Computed values

SiHI2* on Si-terminated TaSi2(10-12) precovered by N(CH3)2* at 3.9 nm⁻², surface cell area 1.53 nm² / r²SCAN+rVV10//rev-vdW-DF2 (remark: the same calculation in rev-vdW-DF2 missed its lab check on clean surfaces; the layer rearranges into a higher form than its reference, and a lower one may exist) / reaction energy to form it from the gases HI, SiH4 and H2: -1.50 eV